Formula & Space group & Functional & Result \\
\hline
ordered Mg$_{0.5}$Cd$_{0.5}$I$_{2}$ & R$\bar{3}$m & r2SCAN+rVV10 & E$_{f}$ -0.96 eV atom⁻¹ \\
PuICl & C2/m & r2SCAN+rVV10 & E$_{f}$ -1.79 eV atom⁻¹ \\
Ga$_{4}$Zn$_{2}$Ta & I4/mmm & r2SCAN meta-GGA & interband imaginary permittivity ε″ at 3 eV 22; interband imaginary permittivity ε″ at 5 eV 9.5 \\
K4Re2OCl10 & I4/mmm & r2SCAN+rVV10 & absolute local spin moment on Re including SOC 1.02 μ_B \\
WICl3 & C2/m & r2SCAN+U+rVV10 & magnetization M 0.00 Bohr magnetons per atom \\
ZnCu$_{8}$Ni$_{2}$ & C2/m & r2SCAN meta-GGA & magnitude of e²qQ/h at the Zn site 5.65 MHz; highest zero-field quadrupole resonance frequency of the Zn nuclei 1.70 MHz \\
NiHf$_{6}$P$_{2}$ & P$\bar{6}$2m & r2SCAN meta-GGA & ρλ figure of merit along the worst transport axis 42.5 ×10⁻¹⁶ Ω m² \\
ZrCr6Ge6 & Amm2 & r2SCAN meta-GGA & magnetization M 0.00 Bohr magnetons per atom \\
CaAu4Ga4 & P42/nmc & r2SCAN meta-GGA & free-carrier plasma energy without interband screening 5.03 eV; lowest unscreened intraband plasma energy over electric-field directions 3.93 eV; first (lowest) plasmon energy 11.73 eV; plasmonic FOM (−Re ε/Im ε) at 633 nm 0.65; α$_{s}$ (opaque sample) 28 %; visible light transmittance of a 10 nm film 21 % \\
TiTl$_{2}$KCl$_{6}$ & P$\bar{1}$ & r2SCAN+U+rVV10 shifted to the HSE06 gap & static index of refraction (electronic only) 1.87; electronic part of the relative permittivity (ε$_{el}$) 3.51; index of refraction n for 589 nm light 1.92; birefringence Δn at long wavelengths 0.022; Δn at 589 nm 0.027; energy at which direct absorption first reaches 1 per micrometre 4.19 eV \\
V6MnFe & Pm-3 & r2SCAN + spin-orbit coupling & μ₀M_spin 0.19 T \\
LaRbSeS & R3m & r2SCAN+rVV10 & average Bader charge of Rb 0.79 e; average Bader charge of La 1.89 e; average Bader charge of Se -1.32 e; average Bader charge of S -1.37 e \\
AuIr$_{4}$La$_{2}$Sb$_{3}$ & P$\bar{4}$m2 & r2SCAN meta-GGA & number of electrons in occupied 5d states per La atom 2.2; occupied La 5d band center relative to the Fermi level -2.80 eV; number of electrons in occupied 4f states per La atom 0.2; occupied La 4f band center relative to the Fermi level -1.90 eV; number of electrons in occupied 5d states per Ir atom 8.2; occupied Ir 5d band center relative to the Fermi level -2.90 eV \\
EuSr$_{3}$Cl$_{8}$ & I4/mmm & r2SCAN+rVV10 & Eu–Cl nearest-neighbor distance 3.00 Å; Sr–Cl nearest-neighbor distance 3.01 Å \\
MgLa$_{2}$Ca & P4/mmm & r2SCAN meta-GGA & optical reflectivity R at 450 nm 54 %; optical reflectivity R at 550 nm 61 %; optical reflectivity R at 633 nm 65 %; optical reflectivity R at 650 nm 65 % \\
Co3Al & Fm-3m & HSE06 hybrid DFT & theoretical bandgap energy 0.00 eV \\
Rh$_{5}$MoMg$_{4}$ & P4/mmm & r2SCAN meta-GGA & Mg–Rh nearest-neighbor distance 2.63 Å; Mo–Rh nearest-neighbor distance 2.69 Å \\
Pt$_{3}$As$_{2}$ & C2/c & r2SCAN meta-GGA & plasma frequency 4.11 eV; RMS Fermi velocity 5.93 ×10⁵ m/s; figure of merit ρ$_{0λ}$ 18.4 ×10⁻¹⁶ Ω m²; minimum unscreened plasma frequency 3.65 eV; plasma frequency along the direction where it is highest 4.45 eV; ρ$_{0λ}$ along the best axis 16.5 ×10⁻¹⁶ Ω m² \\
ordered Ba$_{0.25}$Sr$_{0.25}$Ca$_{0.5}$Cl$_{2}$ & P2/m & r2SCAN+rVV10 shifted to the HSE06 gap & static index of refraction (electronic only) 1.65; electronic part of the relative permittivity (ε$_{el}$) 2.72; index of refraction n for 589 nm light 1.67; birefringence Δn at long wavelengths 0.028; Δn at 589 nm 0.030; ν$_{d}$ 46 \\
InCo$_{2}$U$_{2}$ & P4/mbm & r2SCAN meta-GGA & magnitude of e²qQ/h at the In site 149 MHz; highest zero-field quadrupole resonance frequency of the In nuclei 24.9 MHz \\
ZnPd$_{4}$Ti$_{4}$ & I4/mmm & r2SCAN meta-GGA & Ti–Pd nearest-neighbor distance 2.75 Å; Pd–Zn nearest-neighbor distance 2.77 Å \\
C$_{5}$H$_{5}$Cl$_{2}$Ru & C2/c & r2SCAN+rVV10 & electron density-of-states effective mass 13 m_e; effective density of states in the conduction band at 300 K 1.2e+21 per cm³; E$_{CB2}$ − E$_{CB1}$ 0.00 eV; valence-band hole effective mass 22 m_e; valence-band density-of-states effective mass 22 m_e; hole effective density of states (Nv) at 300 K 2.6e+21 per cm³ \\
Pu$_{3}$CeK$_{4}$O$_{12}$ & P$\bar{1}$ & r2SCAN meta-GGA & atomic volume 15.7 Å^3/atom \\
CoBaGe$_{2}$ & Cmcm & r2SCAN meta-GGA & magnetization M 0.00 Bohr magnetons per atom \\